Cu2CdZrTe4 (space group P-42m, #111); r2SCAN; total magnetic moment per atom 0.00 Bohr magnetons per atom
NaZnBi (space group P4/nmm); r2SCAN; total magnetic moment per atom 0.00 Bohr magnetons per atom
Li5Co3As4 (space group P-42m, #111); r2SCAN; total magnetic moment per atom 0.23 Bohr magnetons per atom
PIBr2 (space group Pnma); r2SCAN+D4; total magnetic moment per atom 0.00 Bohr magnetons per atom
Cs2Pt3Te2O12 (space group P-1); r2SCAN; total magnetic moment per atom 0.00 Bohr magnetons per atom
K2Li2SiO4 (space group P-1); r2SCAN; total magnetic moment per atom 0.00 Bohr magnetons per atom
TaPb2 (space group I4/mmm); r2SCAN; total magnetic moment per atom 0.42 Bohr magnetons per atom
NbSCl (space group R3m, #160); r2SCAN; total magnetic moment per atom 0.00 Bohr magnetons per atom
La5Sn3 (space group I4/mcm, #140); PBE; total magnetic moment per atom 0.00 Bohr magnetons per atom
Cr2(SO4)3 (space group R-3, #148); r2SCAN; total magnetic moment per atom 0.00 Bohr magnetons per atom
WRu2B (space group Cmcm, #63); r2SCAN; total magnetic moment per atom 0.00 Bohr magnetons per atom
Hg2CrMoF6 (space group I4/mmm, #139); PBE; total magnetic moment per atom 0.00 Bohr magnetons per atom
CsBrF6 (space group R-3); r2SCAN; total magnetic moment per atom 0.00 Bohr magnetons per atom
NbVMoO8 (space group P1, #1); r2SCAN; total magnetic moment per atom 0.00 Bohr magnetons per atom
KAu3S2 (space group P-3m1); r2SCAN+rVV10; total magnetic moment per atom 0.00 Bohr magnetons per atom
KMn2Cl6 (space group I-42m); r2SCAN+U+rVV10; total magnetic moment per atom 1.00 Bohr magnetons per atom
Fe7GaN2 (space group Fm-3m, #225); r2SCAN; total magnetic moment per atom 1.75 Bohr magnetons per atom
Rb4BiBr3 (space group P2_1/m, #11); HSE06+D3; total magnetic moment per atom 0.00 Bohr magnetons per atom
MgAl2Ge2 (space group P-3m1, #164); PBE; total magnetic moment per atom 0.00 Bohr magnetons per atom
LiBO2 (space group Pnma); r2SCAN+rVV10; total magnetic moment per atom 0.00 Bohr magnetons per atom
Ta5B6 (space group Cmmm, #65); r2SCAN; total magnetic moment per atom 0.00 Bohr magnetons per atom
CsNbO3 (space group P4mm); r2SCAN; total magnetic moment per atom 0.00 Bohr magnetons per atom
cotunnite-type PbBr2 (space group Pnma, #62); optB86b-vdW; total magnetic moment per atom 0.00 Bohr magnetons per atom
Y3AsTe2Cl2 (space group Immm); r2SCAN+rVV10; total magnetic moment per atom 0.00 Bohr magnetons per atom
K3TiF6 (space group P2_1/c, #14); r2SCAN+U (remark: the magnetic order is undecided); total magnetic moment per atom 0.10 Bohr magnetons per atom
PBr4Cl (space group P-43m, #215); r2SCAN+rVV10; total magnetic moment per atom 0.00 Bohr magnetons per atom
CoNiH2 (space group R-3m); r2SCAN; total magnetic moment per atom 0.34 Bohr magnetons per atom
LuCoI4F (space group P-42c, #112); r2SCAN+U (remark: the magnetic order is undecided); total magnetic moment per atom 0.00 Bohr magnetons per atom
SrSmAlO4 (space group I4mm, #107); r2SCAN (remark: 4f moments left out); total magnetic moment per atom 0.00 Bohr magnetons per atom
Rb2CrSnCl6 (space group I4/m); r2SCAN+U+rVV10; total magnetic moment per atom 0.00 Bohr magnetons per atom
CsLaTc2O6 (space group Fm-3m); r2SCAN+rVV10; total magnetic moment per atom 0.00 Bohr magnetons per atom
LuOsBeSi2 (space group I-4m2); PBE; total magnetic moment per atom 0.00 Bohr magnetons per atom